According to HSE06 on r2SCAN geometries, Pmc21 MgZnO2 doped with 2.6×10^21 cm^-3 W on Zn sites (12.5% substitution) (chemically ordered alloy, neutral supercell dopants, host r2SCAN lattice constants, m site symmetry, SOC neglected) (remark: not checked against measurements; the host is distorted throughout the cell; another form is close in energy, and other methods may prefer it; the valence band edge is ill-defined) has a mean energy of the second-lowest majority-spin W d level in the conduction band relative to the VBM of 7.68 eV, a bottom of the second-lowest majority-spin W d level in the conduction band above the valence band edge of 7.24 eV, an upper edge of the second-lowest majority-spin tungsten d level in the conduction band above the valence-band maximum of 8.29 eV, an occupation of the second-lowest majority-spin W d level in the CB of 0.0 % and a fraction of the second-lowest majority-spin W d conduction-band state localized on W of 37 %.